amorphous InGaZnO4 of low density (4.75 g/cm³), Ga atom (neighbours O at 1.81, 1.84 and 1.92 Å; H at 1.63 Å; nearest metal Zn at 2.95 Å; 1.63 Å from the defect) at an O vacancy holding one H (charge +1; as H on metal; the missing O was bonded to 2 Ga and 1 Zn; nearest metals Zn at 2.0 Å, Ga at 2.5 Å, Ga at 3.3 Å, In at 3.6 Å and In at 3.7 Å) / LAK on r²SCAN geometries (remark: such values missed their lab check; a learned potential made the glass; includes a lasting rearrangement of the glass) / quadrupole interaction constant C_Q of the ⁷¹Ga nucleus -19.5 MHz / EFG asymmetry parameter η 0.82
wurtzite GaN with Sc on 8.33% of the cation sites, (0001) film at -3% biaxial strain, one quasi-random Ga44Sc4N48 cell, uniform polarization reversal through the layered hexagonal structure / DFT (PBEsol) / spontaneous polarization P_s (half the switched charge along c) 143.3 μC/cm2
breakdown of CCHCHCCHCHCHCO already adsorbed on rhodium (211) into CHCHCHCCHCHC* and CO* / optB88-vdW//rev-vdW-DF2 (remark: the same calculation in rev-vdW-DF2 missed its lab check) / E_TS − E_IS, with the adsorbed reactant as initial state 0.30 eV
TiN(111), with a full layer of NH in the places of the next N, reaction N-H* + TiCl4 → N-TiCl3* + HCl (first ligand exchange), 0.93 nm² supercell / transition-state theory on RPBE//r²SCAN+rVV10 (remark: r2SCAN+rVV10 missed its lab check on barriers; a higher saddle may lie on the way; a lower path may exist) / log k (base 10, s⁻¹) referenced to the adsorbed state, T = 400 °C -1.3
the reaction MoOCl* → MoO* + Cl* on Si-terminated Mo5Si3(110) / rev-vdW-DF2 (remark: this method puts whole depositions too far uphill) / energy change of the surface reaction, each species adsorbed on its own 0.12 eV
In-Ga-Zn oxide (amorphous, 2:3:1 metal atomic ratio), In atom (neighbours O at 2.09, 2.10, 2.10 and 2.25 Å; nearest metal Ga at 3.21 Å; 2.03 Å from the defect) with the most spin in its sphere at an O vacancy holding one H (charge 0; as H on metal; the missing O was bonded to 2 In, 1 Ga and 1 Zn; nearest metals In at 1.9 Å, In at 2.0 Å, In at 2.6 Å, In at 2.8 Å and Ga at 3.4 Å) / LAK on r²SCAN geometries (remark: a learned potential made the glass; this form is never the stable one in HSE06) / N_s↑ − N_s↓ in the atom's PAW sphere 0.064 electrons / p-orbital spin population in the atom's PAW sphere 0.039 electrons / d component of the site-projected spin magnetisation (PAW sphere) 0.012 electrons
Ni2Si in Pnma, interstitial Ni, Ni-Ni dumbbell on Ni's site, oriented about ⟨010⟩ / r²SCAN + dilute-defect thermodynamics with r²SCAN vibrations (remark: not checked against measurements) / log10 of the equilibrium defect concentration per lattice site at 400 °C in the stoichiometric crystal -22.0 / log10 c_eq (per lattice site) at 400 °C, Ni-rich by 0.2 at.% -20.5 / log10 c_eq (per lattice site) at 400 °C, Si-rich by 0.2 at.% -26.3
isolated neutral Be–Pb atom pair, vs. E_cm, classical scattering on the repulsive part of V(r), lowest state found / scalar-relativistic PBE0 (remark: not checked against measurements) / transport cross section at 100 eV 2.75 Å² / transport cross section at 300 eV 1.53 Å² / transport cross section at 1000 eV 0.698 Å² / transport cross section at 3000 eV 0.304 Å²
zinc-blende InSb in F-43m, H on Sb's site / r²SCAN+rVV10 / Bader charge of the H atom in charge state +2 -0.39 e / Bader charge of the H atom in charge state 0 -0.38 e
Si3N4 on Si(001), N atom (bonded to 1 H at 1.02 Å and 2 Si at 1.75 to 1.76 Å; 0.5 Å into the Si from the interface) in a stack / HSE06 hybrid DFT (remark: one small model of the interface) / net charge on N from ground-state IAO population analysis -1.00 e
β-Si3N4(0001) with 6.0 OH/nm² and 6.0 NH/nm², reaction EtOH → OEt* + H* (by O-H scission, opening one of the surface's Si-N bonds; EtOH = ethanol), cell footprint 1.50 nm², gas pressure set to 10 Pa / transition-state theory on r²SCAN+rVV10 (remark: this method missed its lab check on sticking probabilities; the slab has a lower form; with estimated vibrations) / lg(A/s⁻¹) for the forward reaction of the adsorbed reactant, T = 250 °C 12.6 / log10 of the forward rate constant from the adsorbed state (s⁻¹) at 250 °C -8.9
gaseous Si(OtBu)2, name: bis(tert-butoxo)silicon / ωB97M-V//ωB97X-D3(BJ) / 2S+1 (ground state) 1